DFT results

Ga₄TeS₃ in Cm was studied in PET-OMAD-S+D3(BJ) (machine-learned potential), where its atomic volume equals 22 A^3/atom.

Within r2SCAN, Li substituting for Ag in NbPd9Ag2 in P4/mmm (1 in 4) is found to have an electronic density of states near the Fermi level (within about 0.4 eV) of 0.755 states/eV per atom.

MnFe₄CoNi₂ in P2/m was studied in PBEsol (remark: doubtful), where its cell parameter a equals 4.293 Å, its lattice parameter b equals 2.456 Å and its unit-cell parameter c equals 8.169 Å.

Ba₂SbAs₃P₂ in P1 was studied in PBEsol, where its energy of mixing ΔE_mix (reference states: BaAs₂P and BaSb₂P, both in space group C2/m) equals 9.856 meV atom⁻¹.